DFT results

## Ir(111) (clean surface), ordered monolayer of the carboxylic acid C9H18O2 (R-COOH → RCOO* + ½ H2, R = octyl)
optB88-vdW on rev-vdW-DF2 geometries results
remark: this kind of calculation missed its lab check
packing density with the lowest energy per molecule (out of 3.93, 4.49 and 5.24): 3.93 molecules/nm²

## one Se atom on free-standing graphene with a divacancy whose 4 rim atoms each carry one H
rev-vdW-DF2 on r²SCAN+rVV10 geometries results
remark: r2SCAN+rVV10 missed the one such barrier measured; the atom probably desorbs more easily than it passes; partly strain, at r2SCAN+rVV10's lattice constant
barrier to pass through the sheet from where it lands: 1.96 eV

## bare germanium (100) with p(2×2) dimer buckling, one impact of a neutral 25 eV Ar atom, 0° incidence, line of flight 1.00 Å from Ge located 1.6 Å under the top and 1.57 Å from Ge located 3.0 Å under the top, surface temperature 0 K, depths relative to the host's highest atom, below positive
r²SCAN molecular dynamics results
remark: one trajectory, not a mean
gain in potential energy (at 41.8 fs): 6.56 eV
gain in potential energy (at 82.2 fs): 15.41 eV
gain in potential energy (at 165.6 fs): 16.10 eV
gain in potential energy (at 228.6 fs): 15.93 eV
gain in potential energy (at 300.6 fs): 13.51 eV
gain in potential energy (at 342.6 fs): 12.17 eV

## InP (110) surface, bare before adsorption, with 24.5 × 10¹⁴ O atoms/cm² adsorbed, removal of one surface atom as PO(g), A = 1.47 nm² per surface cell
r²SCAN+rVV10 results
remark: not checked against measurements; a rebuilt layer, which a real surface needn't reach; an upper bound
removal energy (at the easiest site found, with any ligands taken from the surface): 8.80 eV